According to r²SCAN, cubic intermetallic Co₃PtMn₄ (space group Im3̄m) has a formation enthalpy of -0.3 eV/atom.
According to r²SCAN, Ga2AsSb (space group R-3m) has a mean density of states in a window of roughly ±0.2 eV centred on E_F of 0.433 states/eV per atom, a mean carrier speed at the Fermi energy of 9.741 10⁵ m/s, a G_Hill of 28.64 GPa, a VRH-averaged elastic modulus E of 75.63 GPa, a C11 of 110.7 GPa and a C12 of 49.30 GPa.
At the GGA-PBEsol level, rhombohedral lanthanum lutetium aluminum oxide (La₂LuAlO₆) (space group R3̄) shows an atomic volume of 13 Å³ per atom.
At the PBEsol+DMFT level, ReB2-type RuB2 (space group P63/mmc) shows a largest long-lived d-shell local moment in the paramagnetic state of 0.093 μB, an instantaneous d-shell moment (maximum over sites) of 1.526 μB and a mass enhancement m*/m of 1.103.